At the RPBE on rescaled r2SCAN geometries level, one additional N atom incorporated in an amorphous Ta75Si25 matrix (one model cell, bottleneck saddle of the easiest infinite path, saddle neighbours Ta 1.93/1.95/2.03/2.38 Å, ZPE not included) (remark: not checked against measurements; for H in metallic glasses such barriers are mostly above the measured ones; a learned potential made the glass) shows an energy barrier to permeation per permeating atom measured from gas-phase N2 of 0.19 eV and an E_a for diffusion of 2.43 eV.
According to r²SCAN, one additional H atom incorporated in an amorphous Ta50Si20N30 matrix (single model, transition state limiting the easiest long-range path, neighbours Si (1.88 Å), Ta (1.91 Å), Ta (2.35 Å), ZPE not included) (remark: not checked against measurements; for H in metallic glasses such barriers are mostly above the measured ones; a learned potential made the glass) has an energy barrier to permeation per permeating atom measured from gas-phase H2 of 0.86 eV and an E_a for diffusion of 0.97 eV.
According to r²SCAN, one additional Cl atom incorporated in an amorphous W2N matrix (in one cell, at the highest saddle of the easiest endless path, with nearby atoms W 2.38, W 2.39, W 2.46, N 2.54, N 2.58, N 2.63, W 2.84, W 2.89, W 2.97 Å away, without zero-point energy) (remark: not checked against measurements; a cell of the glass isn't fully settled; the settled glass's own saddles weren't calculated, which makes the barrier unsure; an unconverged hop may be higher; for H in metallic glasses such barriers are mostly above the measured ones; a learned potential made the glass) has an energy barrier to permeation per permeating atom measured from gas-phase Cl2 of 3.90 eV.
At the RPBE on rescaled r2SCAN geometries level, one additional Ar atom incorporated in an amorphous TiN matrix (averaged over cells, excluding ZPE) (remark: not checked against measurements; leaves out a cell with no converged saddle; for H in metallic glasses such barriers are mostly above the measured ones; a learned potential made the glass) shows an activation energy of permeation per atom, from Ar gas of 7.67 eV.
At the RPBE on rescaled r2SCAN geometries level, one additional S atom incorporated in an amorphous WN matrix (one supercell, saddle-point configuration of the least-barrier path connecting periodic images, distances to N 2.17 Å and to W 2.25, 2.26, 2.58, 2.64, 2.84 Å, classical (no ZPE)) (remark: not checked against measurements; an unconverged hop may be higher; for H in metallic glasses such barriers are mostly above the measured ones; a learned potential made the glass) shows an E_a per atom for permeation from triplet S2(g) of 3.39 eV.
At the r²SCAN level, one additional F atom incorporated in an amorphous Ta50Si20N30 matrix (in one cell, at the highest saddle of the easiest endless path, with nearby atoms Ta 2.11, Ta 2.17, N 2.31, N 2.37, Ta 2.40, Ta 2.48, Ta 2.65 Å away, without zero-point energy) (remark: not checked against measurements; for H in metallic glasses such barriers are mostly above the measured ones; a learned potential made the glass) shows an energy barrier to permeation per permeating atom measured from gas-phase F2 of -1.31 eV.
At the r²SCAN level, one additional O atom incorporated in an amorphous Ru80P20 matrix (in one cell, at the highest saddle of the easiest endless path, with nearby atoms Ru 1.99, Ru 2.02, Ru 2.03, Ru 2.20, Ru 2.32 Å away, without zero-point energy) (remark: not checked against measurements; for H in metallic glasses such barriers are mostly above the measured ones; a learned potential made the glass) shows an E_a per atom for permeation from triplet O2(g) of 0.75 eV and an E_a for diffusion of 1.31 eV.
At the r²SCAN level, one additional Cl atom incorporated in an amorphous Al60Ti40 matrix (averaged over cells, excluding ZPE) (remark: not checked against measurements; the chain of hops may not join up in DFT; for H in metallic glasses such barriers are mostly above the measured ones; a learned potential made the glass) shows an energy barrier to permeation per permeating atom measured from gas-phase Cl2 of 1.40 eV.
At the PBEsol on rescaled r2SCAN geometries level, one additional C atom incorporated in an amorphous W64B20N16 matrix (one model cell, bottleneck saddle of the easiest infinite path, saddle neighbours W 1.95/1.97/2.04/2.48 Å, ZPE not included) (remark: not checked against measurements; for H in metallic glasses such barriers are mostly above the measured ones; a learned potential made the glass) shows an apparent activation energy of permeation per atom, diamond reference of 2.39 eV.
At the RPBE on rescaled r2SCAN geometries level, one additional B atom incorporated in an amorphous Ru50Ta50 matrix (in one cell, at the highest saddle of the easiest endless path, with nearby atoms Ru 2.02, Ru 2.09, Ta 2.24, Ta 2.26, Ta 2.28, Ta 2.74, Ta 2.84 Å away, without zero-point energy) (remark: not checked against measurements; a learned potential made the glass) shows an activation energy of permeation per atom, relative to α-rhombohedral B of 0.32 eV and an E_a for diffusion of 1.56 eV.
At the RPBE on rescaled r2SCAN geometries level, an extra H atom in amorphous Ru37Ta37N26 (in one cell, at the highest saddle of the easiest endless path, with nearby atoms Ru 1.67, Ta 1.78, Ta 1.81 Å away, without zero-point energy) (remark: not checked against measurements; for H in metallic glasses such barriers are mostly above the measured ones; a learned potential made the glass) shows an energy barrier to permeation per permeating atom measured from gas-phase H2 of 0.53 eV and an E_a for diffusion of 0.54 eV.
According to r²SCAN, one additional O atom incorporated in an amorphous Ti42C17N41 matrix (in one cell, at the highest saddle of the easiest endless path, with nearby atoms Ti 1.80, N 2.20, Ti 2.22 Å away, without zero-point energy) (remark: not checked against measurements; a cell of the glass isn't fully settled; the settled glass's own saddles weren't calculated, which makes the barrier unsure; for H in metallic glasses such barriers are mostly above the measured ones; a learned potential made the glass) has an E_a per atom for permeation from triplet O2(g) of -1.00 eV and an E_a for diffusion of 3.02 eV.